Simulation summary

- CuAg6 in R-3m, at 10 GPa: r2SCAN density of states within about 0.2 eV of the Fermi level 0.266 states/eV per atom
- β-oxygen (O), ε_biax = -2% in the (0001) plane: HSE06+D3 (remark: doubtful: two programs disagree under rVV10) volume 18.4 Å³/atom
- Ni₃CoGeSi₃ in R3, +3% (0001) biaxial strain, out-of-plane dimension fixed: r2SCAN+rVV10 density of states within about 0.2 eV of the Fermi level 0.355 states/eV per atom, energy relative to the unstrained cell 26.70 meV/atom, mean in-plane stress, positive in tension 11.71 GPa
- Sn₄CuPt₃Ba₂ in P4̄m2, at 1.5 GPa: HSEsol volume 22.9 Å³/atom
- Hf5Cr in Cmmm: SevenNet-0 (machine-learned potential) (remark: doubtful: it relaxed to a cell whose proportions differ from the given one's by over 8%) shear modulus (Hill average) 20.61 GPa, Young's modulus (Hill average) 58.56 GPa, Poisson's ratio (Hill average) 0.421, longitudinal speed of sound in a polycrystal 3.436 km/s, transverse speed of sound in a polycrystal 1.271 km/s, elastic Debye temperature 157.0 K
- AlMn₃Ta₂ in P4/mmm: r2SCAN density of states within about 0.2 eV of the Fermi level 0.814 states/eV per atom, spin polarisation near the Fermi level 12.87 %, largest spin moment on one atom 2.709 μB
- Ca3Cu3As2Sb in P-62m: MS1 energy of formation -0.71 eV/atom
- Zn₂Pd₈Sb in C2/m: BEEF-vdW calculated band gap 0.00 eV
- ilmenite-type zinc metagermanate, ε_biax = -2.25% in the (112̄0) plane: PBEsol median energy of the optical transitions 9.611 eV, energy relative to the unstrained cell 10.96 meV/atom, mean in-plane stress, positive in tension -7.771 GPa
- Nb2CrFe3 in P63/mmc, +2.4% uniaxial strain along [0001]: PBEsol+DMFT largest lasting moment of a d shell in the paramagnet 0.543 μB, largest instantaneous moment of a d shell 2.041 μB, mass enhancement of the quasiparticles 1.527
- SnGa₂NiAg₂La₃ in Ima2: PBEsol volume 22.3 Å³/atom
- L12 Pd₃Ti, +2.4% (111) biaxial strain, out-of-plane dimension fixed: mBEEF energy relative to the unstrained cell 22.32 meV/atom, mean in-plane stress, positive in tension 9.998 GPa
- SiMnSe4 in C2/m, +1% biaxial strain in the (100) plane, other dimensions held: rVV10 density of states within about 0.2 eV of the Fermi level 0.233 states/eV per atom, spin polarisation near the Fermi level -13.22 %, largest spin moment on one atom 2.876 μB, energy relative to the unstrained cell 1.938 meV/atom, mean in-plane stress, positive in tension 1.435 GPa
- GaZn₃Cd₄Ca₂ in P4̄m2: MACE-MPA-0 (machine-learned potential) lowest optical phonon at the zone centre (negative if imaginary) 27.13 cm⁻¹
- Zn₂BeMgSe₄ in I4̄2m: PBEsol volume 21.7 Å³/atom
- NiGe (nickel germanide) in P2₁3: PBEsol+DMFT largest lasting moment of a d shell in the paramagnet 0.031 μB, largest instantaneous moment of a d shell 0.974 μB, mass enhancement of the quasiparticles 1.189
- C₆H₁₆Al₂Cl₄N₂ in P1̄, at 1 GPa: DSH calculated smallest direct gap 9.470 eV
- C4H5N3O5 in P-1, -1.2% biaxial strain in the (001) plane: HSE06+D3(BJ) calculated smallest direct gap 3.862 eV
- Pb4HgS4Te in I4/m: MACE-MPA-0 (machine-learned potential) energy of formation -0.41 eV/atom
- ordered Mg₀.₅Zn₀.₅Se in Aem2: HSE06 density 4.167 g/cm³, mean distance to the nearest neighbour 2.496 Å, lattice constant a 8.252 Å, lattice constant b 8.233 Å, lattice constant c 11.62 Å
- MnCaSb₂ in P4/nmm, ε_biax = +1.5% in the (001) plane: SevenNet-l3i5 (machine-learned potential) volume 25.6 Å³/atom
- CoNi3Ge2 in P3m1: r2SCAN (remark: doubtful: it includes the strain energy of another functional's geometry) energy of formation -0.17 eV/atom
- TaPd12 in Im-3: PET-OMat-S (machine-learned potential) energy of formation -0.14 eV/atom
- PbZnNi₆ in P6̄m2: PET-OMat-S (machine-learned potential) volume 12.6 Å³/atom